Simulation summary

Q: What does PBEsol give for LiScRhP (#216)?
A: The C44 is 82.71 GPa, the isotropic Poisson ratio (VRH) is 0.316, the isotropic aggregate VP is 6.107 km s⁻¹, the aggregate shear-wave velocity VS is 3.171 km s⁻¹ and the elastic Debye temperature θD is 444.1 K.

Task: estimate the MACE-MPA-0 (machine-learned potential) result for SrBe2P2 (#139).
Answer: C44 12.76 GPa, isotropic Poisson ratio (VRH) 0.323, isotropic aggregate VP 5.554 km s⁻¹, aggregate shear-wave velocity VS 2.841 km s⁻¹ and elastic Debye temperature θD 368.4 K

Q: What does SevenNet-l3i5+D3(BJ) (machine-learned potential) give for YZn3InO6 (#160)?
A: The C44 is 37.14 GPa, the isotropic Poisson ratio (VRH) is 0.351, the isotropic aggregate VP is 5.621 km s⁻¹, the aggregate shear-wave velocity VS is 2.690 km s⁻¹ and the elastic Debye temperature θD is 377.6 K.

Q: What does SevenNet-l3i5 (machine-learned potential) give for TiNiSb (#129)?
A: The C44 is 26.24 GPa, the isotropic Poisson ratio (VRH) is 0.373, the isotropic aggregate VP is 4.702 km s⁻¹, the aggregate shear-wave velocity VS is 2.116 km s⁻¹ and the elastic Debye temperature θD is 278.6 K.

Q: What does PET-OMAD-S (machine-learned potential) give for Hf2C (#166)?
A: The C44 is 40.96 GPa, the isotropic Poisson ratio (VRH) is 0.275, the isotropic aggregate VP is 4.149 km s⁻¹, the aggregate shear-wave velocity VS is 2.313 km s⁻¹ and the elastic Debye temperature θD is 303.1 K.

Task: estimate the PET-OMat-S (machine-learned potential) result for dinickel boride (#194).
Answer: C44 72.33 GPa, isotropic Poisson ratio (VRH) 0.378, isotropic aggregate VP 5.900 km s⁻¹, aggregate shear-wave velocity VS 2.617 km s⁻¹ and elastic Debye temperature θD 417.9 K

Task: estimate the PET-OMAD-S+D3(BJ) (machine-learned potential) result for AgCuCdGeS4 (#82).
Answer: C44 28.10 GPa, highest Gamma-point phonon wavenumber of the calculated cell 378.1 cm^-1, isotropic Poisson ratio (VRH) 0.383, isotropic aggregate VP 4.555 km s⁻¹, aggregate shear-wave velocity VS 1.981 km s⁻¹ and elastic Debye temperature θD 245.1 K

Q: What does PET-OMAD-S (machine-learned potential) give for NiAs-type magnesium selenide (#194)?
A: The C44 is 28.85 GPa, the isotropic Poisson ratio (VRH) is 0.273, the isotropic aggregate VP is 5.032 km s⁻¹, the aggregate shear-wave velocity VS is 2.813 km s⁻¹ and the elastic Debye temperature θD is 341.7 K.

Task: estimate the PBEsol result for CaMgLaAg (#216).
Answer: C44 24.74 GPa, unscreened plasma energy averaged over polarisation directions 2.917 eV, direction-averaged ρλ 24.27 10⁻¹⁶ Ω m², isotropic Poisson ratio (VRH) 0.297, isotropic aggregate VP 3.731 km s⁻¹ and aggregate shear-wave velocity VS 2.004 km s⁻¹

Task: estimate the PET-OMAD-S (machine-learned potential) result for Ga7P3Bi2Sb2 (#160).
Answer: C44 22.87 GPa, isotropic Poisson ratio (VRH) 0.296, isotropic aggregate VP 3.914 km s⁻¹, aggregate shear-wave velocity VS 2.105 km s⁻¹ and elastic Debye temperature θD 237.9 K

Q: What does PET-OMAD-S (machine-learned potential) give for YZn2Al3 (#191)?
A: The C44 is 33.89 GPa, the isotropic Poisson ratio (VRH) is 0.294, the isotropic aggregate VP is 5.263 km s⁻¹, the aggregate shear-wave velocity VS is 2.840 km s⁻¹ and the elastic Debye temperature θD is 362.0 K.

Q: What does Stillinger-Weber (force field) give for ordered ZnS0.2Te0.8 (#119)?
A: The C44 is 28.08 GPa, the isotropic Poisson ratio (VRH) is 0.330, the isotropic aggregate VP is 4.246 km s⁻¹, the aggregate shear-wave velocity VS is 2.138 km s⁻¹ and the elastic Debye temperature θD is 239.2 K.

Task: estimate the PET-OMat-S (machine-learned potential) result for TiMo2CN2 (#156).
Answer: C44 154.9 GPa, isotropic Poisson ratio (VRH) 0.251, isotropic aggregate VP 8.440 km s⁻¹, aggregate shear-wave velocity VS 4.868 km s⁻¹ and elastic Debye temperature θD 742.6 K

Q: What does PBEsol give for Ca2BiSbO6 (#146)?
A: The C44 is 57.77 GPa, the isotropic Poisson ratio (VRH) is 0.314, the isotropic aggregate VP is 5.671 km s⁻¹, the aggregate shear-wave velocity VS is 2.956 km s⁻¹ and the elastic Debye temperature θD is 407.4 K.

Task: estimate the PET-MAD-S 1.6 (machine-learned potential) result for Cu6ZnGa (#187).
Answer: C44 48.08 GPa, isotropic Poisson ratio (VRH) 0.311, isotropic aggregate VP 4.785 km s⁻¹, aggregate shear-wave velocity VS 2.504 km s⁻¹ and elastic Debye temperature θD 364.1 K

Task: estimate the PET-OMAD-S (machine-learned potential) result for YVS4 (#141).
Answer: C44 19.53 GPa, isotropic Poisson ratio (VRH) 0.361, isotropic aggregate VP 5.044 km s⁻¹, aggregate shear-wave velocity VS 2.349 km s⁻¹ and elastic Debye temperature θD 275.6 K

Q: What does SevenNet-0 (machine-learned potential) give for LiSrCuF6 (#149)?
A: The C44 is 31.33 GPa, the isotropic Poisson ratio (VRH) is 0.334, the isotropic aggregate VP is 4.691 km s⁻¹, the aggregate shear-wave velocity VS is 2.342 km s⁻¹ and the elastic Debye temperature θD is 327.1 K.

Task: estimate the LDA result for RhIrAl2 (Fm-3m).
Answer: C44 131.4 GPa, isotropic Poisson ratio (VRH) 0.315, isotropic aggregate VP 5.833 km s⁻¹, aggregate shear-wave velocity VS 3.030 km s⁻¹ and elastic Debye temperature θD 428.7 K

Task: estimate the PET-OMAD-S (machine-learned potential) result for GeSiS4 (I-4).
Answer: C44 26.10 GPa, isotropic Poisson ratio (VRH) 0.220, isotropic aggregate VP 4.282 km s⁻¹, aggregate shear-wave velocity VS 2.567 km s⁻¹ and elastic Debye temperature θD 298.8 K

Task: estimate the PBEsol result for Hg6S3Se2Te (#115).
Answer: C44 15.92 GPa, isotropic Poisson ratio (VRH) 0.387, isotropic aggregate VP 3.002 km s⁻¹, aggregate shear-wave velocity VS 1.288 km s⁻¹ and elastic Debye temperature θD 142.8 K

Q: What does PET-OMat-S (machine-learned potential) give for Zr3IrGa5 (P-62m)?
A: The C44 is 88.92 GPa, the isotropic Poisson ratio (VRH) is 0.274, the isotropic aggregate VP is 4.885 km s⁻¹, the aggregate shear-wave velocity VS is 2.725 km s⁻¹ and the elastic Debye temperature θD is 346.4 K.

Task: estimate the rVV10 result for Sn2BiSbS5 (#160).
Answer: C44 14.21 GPa and isotropic Poisson ratio (VRH) 0.322

Task: estimate the PET-MAD-S 1.6 (machine-learned potential) result for Sc2O2Se (P-3m1).
Answer: C44 85.70 GPa, isotropic Poisson ratio (VRH) 0.270, isotropic aggregate VP 6.988 km s⁻¹, aggregate shear-wave velocity VS 3.925 km s⁻¹ and elastic Debye temperature θD 535.3 K

Task: estimate the PBEsol result for ordered Sn0.25Ge0.125Si0.625 (#160).
Answer: C44 38.28 GPa, isotropic Poisson ratio (VRH) 0.264, empirical-model Hv 5.984 GPa, isotropic aggregate VP 5.585 km s⁻¹, aggregate shear-wave velocity VS 3.164 km s⁻¹ and elastic Debye temperature θD 365.1 K

Task: estimate the PET-OMAD-S (machine-learned potential) result for AgHfZn4 (#191).
Answer: C44 26.93 GPa, isotropic Poisson ratio (VRH) 0.315, isotropic aggregate VP 4.076 km s⁻¹, aggregate shear-wave velocity VS 2.118 km s⁻¹ and elastic Debye temperature θD 283.0 K

Task: estimate the PET-OMat-S (machine-learned potential) result for Co3Ag2Cu3 (#156).
Answer: C44 28.10 GPa, isotropic Poisson ratio (VRH) 0.360, isotropic aggregate VP 4.581 km s⁻¹, aggregate shear-wave velocity VS 2.143 km s⁻¹ and elastic Debye temperature θD 304.7 K

Q: What does SevenNet-0 (machine-learned potential) give for La2RuCu3 (#166)?
A: The C44 is 22.56 GPa, the isotropic Poisson ratio (VRH) is 0.416, the isotropic aggregate VP is 3.745 km s⁻¹, the aggregate shear-wave velocity VS is 1.418 km s⁻¹ and the elastic Debye temperature θD is 181.4 K.

Q: What does SevenNet-0 (machine-learned potential) give for Zr4TiVN6 (#156)?
A: The C44 is 96.26 GPa, the isotropic Poisson ratio (VRH) is 0.356, the isotropic aggregate VP is 7.375 km s⁻¹, the aggregate shear-wave velocity VS is 3.491 km s⁻¹ and the elastic Debye temperature θD is 520.5 K.

Task: estimate the PET-MAD-S 1.6 (machine-learned potential) result for Ti3TaIn2 (#164).
Answer: C44 52.86 GPa, isotropic Poisson ratio (VRH) 0.290, isotropic aggregate VP 4.838 km s⁻¹, aggregate shear-wave velocity VS 2.630 km s⁻¹ and elastic Debye temperature θD 331.8 K

Task: estimate the PET-MAD-S 1.6 (machine-learned potential) result for Hf4RhGa (#123).
Answer: C44 76.27 GPa, isotropic Poisson ratio (VRH) 0.333, isotropic aggregate VP 3.769 km s⁻¹, aggregate shear-wave velocity VS 1.884 km s⁻¹ and elastic Debye temperature θD 235.3 K

Q: What does PBEsol give for MgPtPdSn (#216)?
A: The C44 is 70.16 GPa, the unscreened plasma energy averaged over polarisation directions is 7.154 eV, the direction-averaged ρλ is 9.199 10⁻¹⁶ Ω m² and the isotropic Poisson ratio (VRH) is 0.390.

Task: estimate the PET-MAD-S 1.6 (machine-learned potential) result for ordered BaAgAs0.5Sb0.5 (#187).
Answer: C44 28.04 GPa, isotropic Poisson ratio (VRH) 0.229, isotropic aggregate VP 3.675 km s⁻¹, aggregate shear-wave velocity VS 2.179 km s⁻¹ and elastic Debye temperature θD 231.7 K